[r2SCAN] Ti9Se2 [Pbam]: elastic constant (C11) = 163 GPa, elastic constant (C12) = 66.2 GPa, elastic constant (C13) = 95.7 GPa, elastic constant (C22) = 201 GPa, elastic constant (C23) = 96.8 GPa, elastic constant (C33) = 178 GPa